Computed values

ωB97M-V/C-PCM//B3LYP-D4 run on aqueous oxidation of the Si-Si bond of SiH(GeH3)2-SiH3 (a cluster model of SiGe) by HO2⁻, 3 additional explicit water molecules, 1 M etchant, stepwise oxidation (remark: this method missed its lab check) finished: Gibbs free energy of association of the separated reactants into the reactant complex at 25 °C = 25.9 kJ mol⁻¹, first transition-state free energy referenced to the reactants at infinite separation (silicon–oxygen bond formation, 25 °C) = 33.7 kJ mol⁻¹, ΔG (separated reactants → intermediate, bond uncleaved, T = 25 °C) = 15.6 kJ mol⁻¹, ΔG(TS2) vs. separated reactants (Si–O forming, Si–Si and O–O breaking, 25 °C) = 51.2 kJ mol⁻¹, Gibbs free energy change from the separated reactants to the product complex at 25 °C = -486.4 kJ mol⁻¹
DLPNO-CCSD(T)/CBS//B3LYP-D4 plus ωB97M-V/SMD solvation run on the aqueous cleavage of the Ge-Si bond of GeHF2-SiH3 (a cluster model of SiGe) by F⁻, 3 further explicit waters, etchant at 1 mol/L, associative path (remark: this method missed its lab check) finished: Gibbs free energy of association of the separated reactants into the reactant complex at 25 °C = 44.5 kJ mol⁻¹, relative Gibbs energy of intermediate 1 (adduct, 25 °C, separated reactants = 0) = 17.2 kJ mol⁻¹, ΔG‡(TS2) with respect to the separated reactants for Ge–O bond formation at 25 °C = 80.1 kJ mol⁻¹, ΔG(separated reactants → adduct Int2) at 25 °C = 79.3 kJ mol⁻¹, Gibbs free energy of TS3 (Ge-Si bond cleavage) relative to the separated reactants at 25 °C = 168.2 kJ mol⁻¹, Gibbs free energy of intermediate 3 (bond cleaved, new group on the central atom) relative to the separated reactants at 25 °C = 148.4 kJ mol⁻¹
ωB97M-V/C-PCM//B3LYP-D4 run on Si-O bond breaking by H2O in the water-solvated Si(OH)F₂-OSiH₃ cluster model of SiO₂, associative reaction in pure water with 3 more waters included explicitly (remark: this method missed its lab check) finished: Gibbs free energy of association of the separated reactants into the reactant complex at 25 °C = 14.3 kJ mol⁻¹, first transition-state free energy referenced to the reactants at infinite separation (silicon–oxygen bond formation, 25 °C) = 28.8 kJ mol⁻¹, relative Gibbs energy of intermediate 1 (adduct, 25 °C, separated reactants = 0) = 20.6 kJ mol⁻¹, ΔG(separated reactants → adduct Int2) at 25 °C = 42.3 kJ mol⁻¹, Gibbs energy ΔG of transition state 3 (hydrogen transfer step) with respect to infinitely separated reactants at 25 °C = 42.2 kJ mol⁻¹, relative free energy ΔG of the adduct INT3 at 25 °C with the separated reactants as reference = 40.2 kJ mol⁻¹
PBE0-D3(BJ)/SMD//B3LYP-D4 run on aqueous cleavage of the Si-H bond of Si(OH)-H on an edge of a ten-atom cage cut from silicon and capped with H, as on a (100) face (a cluster model of silicon) by F⁻, 3 additional explicit water molecules, 1 M etchant, associative mechanism (remark: this method missed its lab check) finished: Gibbs free energy of association of the separated reactants into the reactant complex at 25 °C = 14.8 kJ mol⁻¹, Gibbs free energy of the intermediate (adduct) relative to the separated reactants at 25 °C = 29.2 kJ mol⁻¹, TS2 free energy referenced to the infinitely separated reactants (Si–H bond rupture and 2-fold H transfer, 25 °C) = 80.1 kJ mol⁻¹, Gibbs free energy change from the separated reactants to the product complex at 25 °C = -38.2 kJ mol⁻¹
LC-ωPBE-D3(BJ)/SMD//B3LYP-D4 run on the aqueous cleavage of the Ge-Si bond of Ge(SiH3)(OH)2-SiH3 (a cluster model of SiGe) by water (helped by ethylenediamine), 3 further explicit waters, etchant at 1 mol/L, associative path (remark: this method missed its lab check) finished: Gibbs free energy of association of the separated reactants into the reactant complex at 25 °C = 11.5 kJ mol⁻¹, relative Gibbs energy of intermediate 1 (adduct, 25 °C, separated reactants = 0) = 44.1 kJ mol⁻¹, ΔG of TS2 vs. separated reactants (Ge–Si cleavage, 25 °C) = 103.2 kJ mol⁻¹, relative Gibbs energy ΔG of INT2 (bond cleaved, incoming group bound to the central atom, 25 °C, separated reactants as zero) = 96.6 kJ mol⁻¹, Gibbs energy ΔG of transition state 3 (hydrogen transfer step) with respect to infinitely separated reactants at 25 °C = 97.5 kJ mol⁻¹, Gibbs free energy change from the separated reactants to the product complex at 25 °C = -6.7 kJ mol⁻¹
ωB97M-V/SMD//B3LYP-D4 run on Si-C bond breaking by HF₂⁻ in the water-solvated SiF₃-CH₃ cluster model of a low-permittivity organosilicate, 6 additional explicit water molecules, 1 M etchant, associative mechanism (remark: this method missed its lab check) finished: Gibbs free energy of association of the separated reactants into the reactant complex at 25 °C = 32.2 kJ mol⁻¹, relative Gibbs energy of intermediate 1 (adduct, 25 °C, separated reactants = 0) = 10.2 kJ mol⁻¹, G(TS2) − G(separated reactants) for the Si–F bond-forming and H-transfer step at 25 °C = 33.2 kJ mol⁻¹, ΔG(separated reactants → adduct Int2) at 25 °C = 22.1 kJ mol⁻¹, Gibbs energy of the third transition state relative to the separated reactants (Si-C breaks and H transfer, 25 °C) = 112.5 kJ/mol, Gibbs free energy change from the separated reactants to the product complex at 25 °C = -89.5 kJ mol⁻¹
PBE0-D3(BJ)/SMD//B3LYP-D4 run on aqueous cleavage of the Zn-O bond of Zn(OH)(H2O)2-OZn(OH)(H2O)2 (a cluster model of an oxide of In, Ga, Zn or Sn, such as IGZO or ITO) by oxalic acid, extra explicit waters: 3, etchant: 1 M, path: new group binds to the metal first (remark: this method missed its lab check; includes the metal's uptake of water; the metal may hold too few waters; forms with a further bridge, which can be much lower, were left out) finished: Gibbs free energy of association of the separated reactants into the reactant complex at 25 °C = -86.5 kJ mol⁻¹, first transition-state free energy referenced to the reactants at infinite separation (zinc–oxygen bond formation, 25 °C) = -68.8 kJ mol⁻¹, Gibbs free energy of the first intermediate (bond intact, new non-water ligand on the metal) relative to the separated reactants at 25 °C = -87.2 kJ mol⁻¹, ΔG‡(TS2) with respect to the separated reactants for Zn–O bond formation at 25 °C = -75.4 kJ mol⁻¹, Gibbs energy of the 2nd intermediate with respect to the infinitely separated reactants at 25 °C (bond retained, new group other than water coordinated to the metal) = -97.4 kJ mol⁻¹, Gibbs free energy of TS3 (Zn-O bond cleavage) relative to the separated reactants at 25 °C = -77.2 kJ mol⁻¹
ωB97M-V/SMD//B3LYP-D4 run on Si–Ge bond cleavage in SiH₂(GeH₃)-GeH₃ (SiGe cluster model) by OH⁻ and N(CH₃)₄⁺ in aqueous solution, 3 additional explicit water molecules, 1 M preassociated etchant, associative pathway (remark: this method missed its lab check) finished: Gibbs free energy of association of the separated reactants into the reactant complex at 25 °C = 24.4 kJ mol⁻¹, relative Gibbs energy of intermediate 1 (adduct, 25 °C, separated reactants = 0) = 16.2 kJ mol⁻¹, relative Gibbs energy ΔG of INT2 (bond cleaved, incoming group bound to the central atom, 25 °C, separated reactants as zero) = 8.5 kJ mol⁻¹, Gibbs energy ΔG of transition state 3 (hydrogen transfer step) with respect to infinitely separated reactants at 25 °C = 17.7 kJ mol⁻¹, Gibbs free energy change from the separated reactants to the product complex at 25 °C = -59.6 kJ mol⁻¹
ωB97M-V/SMD//B3LYP-D4 run on cleavage of the Si–Ge bond by aqueous HF₂⁻ in the SiH₃-GeH₃ cluster model of SiGe, 3 additional explicit water molecules, 1 M etchant, associative mechanism (remark: this method missed its lab check) finished: Gibbs free energy of association of the separated reactants into the reactant complex at 25 °C = 29.3 kJ mol⁻¹, first transition-state free energy referenced to the reactants at infinite separation (silicon–fluorine bond formation, 25 °C) = 59.7 kJ mol⁻¹, relative Gibbs energy of intermediate 1 (adduct, 25 °C, separated reactants = 0) = 53.1 kJ mol⁻¹, relative Gibbs energy ΔG of INT2 (bond cleaved, incoming group bound to the central atom, 25 °C, separated reactants as zero) = 62.7 kJ mol⁻¹, ΔG‡ of TS3 (step with 2 H transfers) with respect to the separated reactants at 25 °C = 79.5 kJ mol⁻¹, Gibbs free energy change from the separated reactants to the product complex at 25 °C = -64.9 kJ mol⁻¹
DLPNO-CCSD(T)/CBS//B3LYP-D4 plus ωB97M-V/SMD solvation run on the aqueous cleavage of the Si-H bond of SiH(SiH3)2-H (a cluster model of silicon) by HF with HCl, 3 further explicit waters, etchant at 1 mol/L, its parts already together, direct path with no adduct (remark: this method missed its lab check) finished: Gibbs free energy of association of the separated reactants into the reactant complex at 25 °C = 32.4 kJ mol⁻¹, ΔG_TS relative to the free reactants at 25 °C (Si–F formed, Si–H broken, 3 H transferred) = 106.3 kJ mol⁻¹, Gibbs free energy change from the separated reactants to the product complex at 25 °C = -42.3 kJ mol⁻¹
LC-ωPBE-D3(BJ)/SMD//B3LYP-D4 run on the aqueous cleavage of the Si-O bond of Si(OH)2-O in the ring Si(OH)2O(Si(OH)2O) (a cluster model of strained SiO2) by acid hydrolysis with H3O⁺, 3 further explicit waters, etchant at 1 mol/L, associative path (remark: this method missed its lab check; probably too high, as the hydronium must stay beside the bond) finished: Gibbs free energy of association of the separated reactants into the reactant complex at 25 °C = 35.7 kJ mol⁻¹, first transition-state free energy referenced to the reactants at infinite separation (silicon–oxygen bond formation, 25 °C) = 42.5 kJ mol⁻¹, Gibbs free energy of the intermediate (adduct) relative to the separated reactants at 25 °C = 38.8 kJ mol⁻¹, Gibbs free energy change from the separated reactants to the product complex at 25 °C = -50.7 kJ mol⁻¹
PBE0-D3(BJ)/SMD//B3LYP-D4 run on aqueous cleavage of the Si-O bond of Si(OH)2-O in the ring Si(OH)2O(SiH2O)4 (a cluster model of SiO2) by water (helped by H3PO4), 3 additional explicit water molecules, 1 M etchant, associative mechanism (remark: this method missed its lab check) finished: Gibbs free energy of association of the separated reactants into the reactant complex at 25 °C = 6.0 kJ mol⁻¹, first transition-state free energy referenced to the reactants at infinite separation (silicon–oxygen bond formation, 25 °C) = 60.9 kJ mol⁻¹, relative Gibbs energy of intermediate 1 (adduct, 25 °C, separated reactants = 0) = 49.2 kJ mol⁻¹, ΔG(separated reactants → adduct Int2) at 25 °C = 84.6 kJ mol⁻¹, ΔG(TS3, Si–O cleavage + H transfer) vs. separated reactants at 25 °C = 86.9 kJ mol⁻¹, Gibbs free energy change from the separated reactants to the product complex at 25 °C = 25.3 kJ mol⁻¹
DLPNO-CCSD(T)/CBS//B3LYP-D4 plus ωB97M-V/SMD solvation run on Si-C bond breaking by HF₂⁻ in the water-solvated Si(OSiH₃)₃-CH₃ cluster model of a low-permittivity organosilicate, 3 additional explicit water molecules, 1 M etchant, associative mechanism (remark: this method missed its lab check) finished: Gibbs free energy of association of the separated reactants into the reactant complex at 25 °C = 37.2 kJ mol⁻¹, first transition-state free energy referenced to the reactants at infinite separation (silicon–fluorine bond formation, 25 °C) = 68.6 kJ mol⁻¹, Gibbs free energy of the intermediate (adduct) relative to the separated reactants at 25 °C = 55.3 kJ mol⁻¹, ΔG_TS2 relative to the free reactants (Si-C breaking with H transfer, T = 25 °C) = 168.8 kJ mol⁻¹, Gibbs free energy change from the separated reactants to the product complex at 25 °C = -89.6 kJ mol⁻¹
r2SCAN-D4/SMD//B3LYP-D4 run on cleavage of the Si–O bond by aqueous F⁻ in the SiF₃-OSi(OH)F₂ cluster model of SiO₂, 3 additional explicit water molecules, 1 M etchant, associative mechanism (remark: this method missed its lab check) finished: Gibbs free energy of association of the separated reactants into the reactant complex at 25 °C = -1.9 kJ mol⁻¹, relative Gibbs energy of intermediate 1 (adduct, 25 °C, separated reactants = 0) = -47.0 kJ mol⁻¹, G(TS2) − G(separated reactants) for the Si–F bond-forming and H-transfer step at 25 °C = -5.7 kJ mol⁻¹, ΔG(separated reactants → adduct Int2) at 25 °C = -11.9 kJ mol⁻¹, relative free energy ΔG of the adduct INT3 at 25 °C with the separated reactants as reference = -28.4 kJ mol⁻¹, Gibbs free energy change from the separated reactants to the product complex at 25 °C = -49.4 kJ mol⁻¹
ωB97M-V/C-PCM//B3LYP-D4 run on Si–O bond cleavage in Si(OH)F₂-OSiH₃ (a cluster model of SiO₂) by NH₃ in aqueous solution, 3 additional explicit water molecules, 1 M etchant, associative mechanism (remark: this method missed its lab check) finished: Gibbs free energy of association of the separated reactants into the reactant complex at 25 °C = 1.0 kJ mol⁻¹, first transition-state free energy referenced to the reactants at infinite separation (silicon–nitrogen bond formation, 25 °C) = 35.8 kJ mol⁻¹, relative Gibbs energy of intermediate 1 (adduct, 25 °C, separated reactants = 0) = 9.1 kJ mol⁻¹, ΔG‡(TS2) with respect to the separated reactants for Si–O bond formation at 25 °C = 42.2 kJ mol⁻¹, ΔG(separated reactants → adduct Int2) at 25 °C = 26.8 kJ mol⁻¹, ΔG‡ of TS3 (step with 3 H transfers) with respect to the separated reactants at 25 °C = 64.5 kJ mol⁻¹
DLPNO-CCSD(T)/CBS//B3LYP-D4 plus ωB97M-V/SMD solvation run on aqueous Si-Si cleavage reaction between HF and the Si(OH)₃-SiH₃ cluster model of silicon, no further explicit waters, etchant at 1 mol/L, direct path with no adduct (remark: this method missed its lab check) finished: Gibbs free energy of association of the separated reactants into the reactant complex at 25 °C = 8.2 kJ mol⁻¹, Gibbs energy of the transition state relative to the separated reactants (Si-F forms, Si-Si breaks and H transfer, 25 °C) = 177.5 kJ/mol, Gibbs free energy change from the separated reactants to the product complex at 25 °C = -134.6 kJ mol⁻¹
PBE0-D3(BJ)/SMD//B3LYP-D4 run on aqueous cleavage of the In-N bond of In(OH)2(H2O)-NHIn(OH)2(H2O) (a cluster model of InN) by H2O2 (keeping its O-O bond), extra explicit waters: 3, etchant: 1 M, path: new group binds to the metal first (remark: this method missed its lab check; includes the metal's uptake of water; the metal may hold too few waters; forms with a further bridge, which can be much lower, were left out) finished: Gibbs free energy of association of the separated reactants into the reactant complex at 25 °C = -28.7 kJ mol⁻¹, relative Gibbs energy of TS1 (In-O bond forming and H transfer, 25 °C, separated reactants taken as zero) = -0.2 kJ mol⁻¹, relative Gibbs energy ΔG of the intermediate (bond uncleaved, incoming non-water group bound to the metal, 25 °C, separated reactants as zero) = -26.6 kJ mol⁻¹, ΔG of TS2 vs. separated reactants (In–N cleavage, 25 °C) = 36.0 kJ mol⁻¹, Gibbs free energy change from the separated reactants to the product complex at 25 °C = -21.7 kJ mol⁻¹
LC-ωPBE-D3(BJ)/SMD//B3LYP-D4 run on aqueous cleavage of the Hf-O bond of Hf(OH)3-OSi(OH)3 (a cluster model of a silicate of Hf) by acid hydrolysis with H3O⁺, microsolvated by 3 additional H2O, c(etchant) = 1 mol/L, bond hydrolysis (remark: this method missed its lab check; includes the metal's uptake of water; the metal may hold too few waters; forms with a further bridge, which can be much lower, were left out) finished: Gibbs free energy of association of the separated reactants into the reactant complex at 25 °C = -57.3 kJ mol⁻¹, relative Gibbs free energy of the Hf–O cleavage TS at 25 °C (separated reactants = 0) = 5.6 kJ mol⁻¹, Gibbs free energy change from the separated reactants to the product complex at 25 °C = -36.8 kJ mol⁻¹
PBE0-D3(BJ)/SMD//B3LYP-D4 run on Si-Si bond oxidation by peracetic acid in water (Si cluster model Si(OH)F₂-SiH₃), 3 additional explicit water molecules, 1 M etchant, stepwise oxidation (remark: this method missed its lab check) finished: Gibbs free energy of association of the separated reactants into the reactant complex at 25 °C = 16.3 kJ mol⁻¹, relative Gibbs energy of TS1 (Si-O bond forming and H transfer, 25 °C, separated reactants taken as zero) = 44.0 kJ mol⁻¹, Gibbs free energy of the intermediate (adduct) relative to the separated reactants at 25 °C = 37.8 kJ mol⁻¹, ΔG(TS2) vs. separated reactants (Si–O forming, Si–Si and O–O breaking, 25 °C) = 41.4 kJ mol⁻¹, Gibbs free energy change from the separated reactants to the product complex at 25 °C = -507.6 kJ mol⁻¹
LC-ωPBE-D3(BJ)/SMD//B3LYP-D4 run on splitting of the germanium model compound GeH₂F-GeH₃ at the Ge-Ge bond by the OH⁻ anion in water, 3 additional explicit water molecules, 1 M etchant, associative mechanism (remark: this method missed its lab check) finished: Gibbs free energy of association of the separated reactants into the reactant complex at 25 °C = 37.3 kJ mol⁻¹, relative Gibbs energy of intermediate 1 (adduct, 25 °C, separated reactants = 0) = -0.7 kJ mol⁻¹, relative Gibbs energy ΔG of INT2 (bond cleaved, incoming group bound to the central atom, 25 °C, separated reactants as zero) = 77.1 kJ mol⁻¹, Gibbs energy ΔG of transition state 3 (hydrogen transfer step) with respect to infinitely separated reactants at 25 °C = 88.1 kJ mol⁻¹, Gibbs free energy change from the separated reactants to the product complex at 25 °C = -5.7 kJ mol⁻¹
PBE0-D3(BJ)/SMD//B3LYP-D4 run on wet-etch step in which aqueous HF breaks the Si-N bond of SiH(NH₂)₂-NHSiH₃ (a cluster representing high-hydrogen-content nitride or polysilazane), 3 additional explicit water molecules, 1 M etchant, associative mechanism (remark: this method missed its lab check) finished: Gibbs free energy of association of the separated reactants into the reactant complex at 25 °C = 3.1 kJ mol⁻¹, first transition-state free energy referenced to the reactants at infinite separation (silicon–fluorine bond formation, 25 °C) = 16.2 kJ mol⁻¹, relative Gibbs energy of intermediate 1 (adduct, 25 °C, separated reactants = 0) = -47.7 kJ mol⁻¹, ΔG(separated reactants → adduct Int2) at 25 °C = -4.7 kJ mol⁻¹, free energy of the third transition state (Si–O bond forming, hydrogen transfer) with respect to the isolated reactants at 25 °C = 13.9 kJ mol⁻¹, relative free energy ΔG of the adduct INT3 at 25 °C with the separated reactants as reference = -59.8 kJ mol⁻¹
LC-ωPBE-D3(BJ)/SMD//B3LYP-D4 run on splitting of the silicon model compound Si(OH)₃-SiH₃ at the Si-Si bond by the HF₂⁻ anion in water, 1 further explicit water, etchant at 1 mol/L, associative path (remark: this method missed its lab check; with so few waters the separated reactants lie too high, so the etchant seems too reactive) finished: Gibbs free energy of association of the separated reactants into the reactant complex at 25 °C = 10.1 kJ mol⁻¹, first transition-state free energy referenced to the reactants at infinite separation (silicon–fluorine bond formation, 25 °C) = 50.2 kJ mol⁻¹, Gibbs free energy of the intermediate (adduct) relative to the separated reactants at 25 °C = 30.1 kJ mol⁻¹, Gibbs free energy change from the separate reactants to transition state 2 (Si–Si bond rupture with 3 H transfers) at 25 °C = 74.0 kJ mol⁻¹, Gibbs free energy change from the separated reactants to the product complex at 25 °C = -90.5 kJ mol⁻¹
PBE0-D3(BJ)/SMD//B3LYP-D4 run on the aqueous cleavage of the Ga-N bond of [Ga(OH)3-NH2]⁻ (a cluster model of GaN in an alkali) by H2O2 (keeping its O-O bond), 3 further explicit waters, etchant at 1 mol/L, a path on which the metal first binds the new group (remark: this method missed its lab check; includes the metal's uptake of water; the metal may hold too few waters) finished: Gibbs free energy of association of the separated reactants into the reactant complex at 25 °C = -38.8 kJ mol⁻¹, first transition-state free energy referenced to the reactants at infinite separation (gallium–oxygen bond formation, 25 °C) = -11.8 kJ mol⁻¹, relative Gibbs energy ΔG of the intermediate (bond uncleaved, incoming non-water group bound to the metal, 25 °C, separated reactants as zero) = -37.9 kJ mol⁻¹, ΔG of TS2 vs. separated reactants (Ga–N cleavage, 25 °C) = -23.0 kJ mol⁻¹, Gibbs free energy change from the separated reactants to the product complex at 25 °C = -46.0 kJ mol⁻¹
PBE0-D3(BJ)/SMD//B3LYP-D4 run on Si-O hydrolysis step in acidic wet etching of SiO₂ (modeled by the Si(OSiH₃)₂Cl-OSiH₃ cluster) with aqueous H₃O⁺, 3 additional explicit water molecules, 1 M etchant, associative mechanism (remark: this method missed its lab check; probably too high, as the hydronium must stay beside the bond) finished: Gibbs free energy of association of the separated reactants into the reactant complex at 25 °C = 41.0 kJ mol⁻¹, first transition-state free energy referenced to the reactants at infinite separation (silicon–oxygen bond formation, 25 °C) = 81.8 kJ mol⁻¹, Gibbs free energy of the intermediate (adduct) relative to the separated reactants at 25 °C = 75.7 kJ mol⁻¹, Gibbs free energy of TS2 (Si–O bond cleavage with 2 H transfers) relative to the separated reactants at 25 °C = 118.5 kJ mol⁻¹, Gibbs free energy change from the separated reactants to the product complex at 25 °C = 54.3 kJ mol⁻¹
ωB97M-V/C-PCM//B3LYP-D4 run on SiH(SiH₃)₂-SiH₃ + HO₂⁻ (aqueous Si–Si cleavage, O–O bond retained, Si cluster model), 3 additional explicit water molecules, 1 M etchant, associative mechanism (remark: this method missed its lab check) finished: Gibbs free energy of association of the separated reactants into the reactant complex at 25 °C = 24.4 kJ mol⁻¹, first transition-state free energy referenced to the reactants at infinite separation (silicon–oxygen bond formation, 25 °C) = 28.5 kJ mol⁻¹, Gibbs free energy of the intermediate (adduct) relative to the separated reactants at 25 °C = 19.4 kJ mol⁻¹, ΔG(separated reactants → TS2) at 25 °C (H transfer with Si–Si bond breaking) = 78.8 kJ mol⁻¹, Gibbs free energy change from the separated reactants to the product complex at 25 °C = -43.6 kJ mol⁻¹
ωB97M-V/C-PCM//B3LYP-D4 run on Ga–N bond cleavage in GaCl₂(H₂O)-NH₂ (a cluster model of GaN) by HCl in aqueous solution, 1 M pre-complexed etchant, +3 explicit H2O, new metal-ligand bond forms first (remark: this method missed its lab check; includes the metal's uptake of water; the metal may hold too few waters) finished: Gibbs free energy of association of the separated reactants into the reactant complex at 25 °C = -9.6 kJ mol⁻¹, first transition-state free energy referenced to the reactants at infinite separation (gallium–chlorine bond formation, 25 °C) = 6.0 kJ mol⁻¹, relative Gibbs energy ΔG of the intermediate (bond uncleaved, incoming non-water group bound to the metal, 25 °C, separated reactants as zero) = -20.8 kJ mol⁻¹, ΔG‡ of the second TS (Ga–N scission with H transfer, 25 °C) measured from the separated reactants = 29.5 kJ mol⁻¹, Gibbs free energy change from the separated reactants to the product complex at 25 °C = -40.6 kJ mol⁻¹
LC-ωPBE-D3(BJ)/SMD//B3LYP-D4 run on cleavage of the Ga–O bond by aqueous HF₂⁻ in the Ga(OH)₂(H₂O)-OGa(OH)₂(H₂O) cluster model of Ga₂O₃, extra explicit waters: 3, etchant: 1 M, path: new group binds to the metal first (remark: this method missed its lab check; includes the metal's uptake of water; the metal may hold too few waters; forms with a further bridge, which can be much lower, were left out) finished: Gibbs free energy of association of the separated reactants into the reactant complex at 25 °C = 12.2 kJ mol⁻¹, Gibbs free energy of the first intermediate (bond intact, new non-water ligand on the metal) relative to the separated reactants at 25 °C = -3.3 kJ mol⁻¹, Gibbs energy of the 2nd intermediate with respect to the infinitely separated reactants at 25 °C (bond retained, new group other than water coordinated to the metal) = -22.7 kJ mol⁻¹, Gibbs free energy change from the separated reactants to the product complex at 25 °C = -6.7 kJ mol⁻¹
r2SCAN-D4/SMD//B3LYP-D4 run on ethylenediamine-mediated aqueous Si–N bond hydrolysis in the Si(OH)₃-N(SiH₃)₂ cluster model of SiN_x, 3 additional explicit water molecules, 1 M etchant, associative mechanism (remark: this method missed its lab check) finished: Gibbs free energy of association of the separated reactants into the reactant complex at 25 °C = -7.7 kJ mol⁻¹, relative Gibbs energy of TS1 (Si-O bond forming and H transfer, 25 °C, separated reactants taken as zero) = 47.9 kJ mol⁻¹, relative Gibbs energy of intermediate 1 (adduct, 25 °C, separated reactants = 0) = 30.4 kJ mol⁻¹, Gibbs energy ΔG of transition state 2 (transfer of hydrogen) relative to the infinitely separated reactants at 25 °C = 51.7 kJ mol⁻¹, ΔG(separated reactants → adduct Int2) at 25 °C = 50.3 kJ mol⁻¹, Gibbs free energy change from the separated reactants to the product complex at 25 °C = -34.7 kJ mol⁻¹
r2SCAN-D4/SMD//B3LYP-D4 run on cleavage of the Si–Ge bond by aqueous F⁻ in the SiH₂F-GeH₃ cluster model of SiGe, 3 additional explicit water molecules, 1 M etchant, associative mechanism (remark: this method missed its lab check) finished: Gibbs free energy of association of the separated reactants into the reactant complex at 25 °C = 37.8 kJ mol⁻¹, relative Gibbs energy of intermediate 1 (adduct, 25 °C, separated reactants = 0) = 0.0 kJ mol⁻¹, ΔG(separated reactants → adduct Int2) at 25 °C = 38.0 kJ mol⁻¹, Gibbs free energy of TS3 (Si-Ge bond cleavage) relative to the separated reactants at 25 °C = 45.7 kJ mol⁻¹, Gibbs free energy of intermediate 3 (bond cleaved, new group on the central atom) relative to the separated reactants at 25 °C = 19.6 kJ mol⁻¹, ΔG(TS4) vs. separated reactants (H transfer, 25 °C) = 16.6 kJ mol⁻¹
LC-ωPBE-D3(BJ)/SMD//B3LYP-D4 run on oxidation of the Ge-H bond in the SiGe cluster model Ge(SiH₃)F₂-H by aqueous peracetic acid, 3 additional explicit water molecules, 1 M etchant, stepwise oxidation (remark: this method missed its lab check) finished: Gibbs free energy of association of the separated reactants into the reactant complex at 25 °C = 23.6 kJ mol⁻¹, Gibbs free energy of the intermediate (adduct) relative to the separated reactants at 25 °C = 40.7 kJ mol⁻¹, ΔG(TS2) vs. separated reactants (O–H formation, Ge–H and O–O scission, H transfer, 25 °C) = 151.8 kJ mol⁻¹, Gibbs free energy change from the separated reactants to the product complex at 25 °C = -368.0 kJ mol⁻¹
r2SCAN-D4/SMD//B3LYP-D4 run on aqueous-phase In–O bond scission in the In₂O₃ cluster model In(OH)₂(H₂O)-OIn(OH)₂(H₂O) by HO₂⁻ without O–O cleavage in the anion, extra explicit waters: 3, etchant: 1 M, path: new group binds to the metal first (remark: this method missed its lab check; includes the metal's uptake of water; the metal may hold too few waters; forms with a further bridge, which can be much lower, were left out) finished: Gibbs free energy of association of the separated reactants into the reactant complex at 25 °C = -71.2 kJ mol⁻¹, Gibbs free energy of the first intermediate (bond intact, new non-water ligand on the metal) relative to the separated reactants at 25 °C = -72.6 kJ mol⁻¹, Gibbs free energy of TS2 (2 H transfers) relative to the separated reactants at 25 °C = -77.7 kJ mol⁻¹, Gibbs energy of the 2nd intermediate with respect to the infinitely separated reactants at 25 °C (bond retained, new group other than water coordinated to the metal) = -82.8 kJ mol⁻¹, Gibbs free energy of TS3 (In-O bond cleavage) relative to the separated reactants at 25 °C = -41.8 kJ mol⁻¹, Gibbs free energy change from the separated reactants to the product complex at 25 °C = -49.2 kJ mol⁻¹
r2SCAN-D4/SMD//B3LYP-D4 run on wet-etch step in which HF and H₃O⁺ in water jointly break the Si-O bond of the SiO₂ cluster model Si(OSiH₃)(OH)F-OSiH₃, 3 additional explicit water molecules, 1 M preassociated etchant, associative pathway (remark: this method missed its lab check) finished: Gibbs free energy of association of the separated reactants into the reactant complex at 25 °C = 28.1 kJ mol⁻¹, relative Gibbs energy of TS1 (Si-F bond forming and H transfer, 25 °C, separated reactants taken as zero) = 52.4 kJ mol⁻¹, relative Gibbs energy of intermediate 1 (adduct, 25 °C, separated reactants = 0) = 35.6 kJ mol⁻¹, Gibbs energy ΔG of transition state 2 (transfer of hydrogen) relative to the infinitely separated reactants at 25 °C = 37.4 kJ mol⁻¹, ΔG(separated reactants → adduct Int2) at 25 °C = 33.9 kJ mol⁻¹, Gibbs free energy of TS3 (Si-O bond cleavage) relative to the separated reactants at 25 °C = 43.8 kJ mol⁻¹